Within r2SCAN+D3(BJ), rhombohedral Cd2I3Cl (R-3m) is found to have an average electron effective mass of 0.44 m0. monoclinic CdNaAgSnSe4 (C2) (at 2 GPa) was studied in r2SCAN, where its average electron effective mass equals 0.19 m0. tetragonal Pb2Cd (I4/mmm) was studied in PBE, where its mean atomic volume equals 30 Å³ per atom. Within PBE, an ultrathin sheet of HfZrP2Br2 (remark: doubtful) is found to have an ionization potential (IP) of 6.6 eV. Within MACE-MPA-0 (machine-learned potential), LiAgClBr (P4/mmm) (+2.4% biaxial strain in the (100) plane, other dimensions held) is found to have a strain energy of 5.383 meV/atom and an average in-plane stress (σxx + σyy)/2 (tensile > 0) of 1.541 GPa. Within r2SCAN, rhombohedral HfZrS4 (R-3m) (at 6 GPa) is found to have a unit-cell parameter a of 4.670 Å, a c-axis lattice parameter of 17.24 Å, a mass per unit volume of 6.091 g/cm³, a mean distance to the closest neighbouring atom of 2.510 Å and a S-site bond length averaged over the 4 nearest neighbours of 2.668 Å. monoclinic GaB5N4P2 (Cm) (at 2 GPa) was studied in PBE+D3(BJ), where its unit-cell parameter a equals 14.73 Å, its cell parameter along the b axis equals 2.799 Å, its c-axis lattice parameter equals 8.502 Å, its mass per unit volume equals 2.927 g/cm³, its mean distance to the closest neighbouring atom equals 1.567 Å and its distance from gallium to the closest atom in its first coordination shell equals 1.823 Å. CoPdGe2 (P21) was studied in vdW-DF-cx (remark: doubtful: it includes the strain energy of another functional's geometry), where its E_f equals -0.3 eV/atom. trigonal Sc3InGa2N6 (P3m1) was studied in PET-OMat-S+D3(BJ) (machine-learned potential), where its Hill-averaged shear modulus GH equals 101.0 GPa, its modulus of elasticity (Hill average) equals 259.4 GPa, its elastic stiffness coefficient c11 equals 373.4 GPa, its elastic stiffness coefficient c12 equals 137.5 GPa, its elastic stiffness coefficient c13 equals 98.31 GPa and its elastic stiffness coefficient c33 equals 383.2 GPa. trigonal In2GaAlAs4 (P3m1) was studied in LDA (remark: doubtful: it includes the strain energy of another functional's geometry), where its E_f equals -0.2 eV/atom. Within WC, monoclinic Co3Fe (C2/m) is found to have a net magnetic moment μ of 1.8 μ_B/atom. Within r2SCAN, CsCl-type CsBr (Pm-3m) (at 1.5 GPa) is found to have a mean atomic volume of 37 Å³ per atom.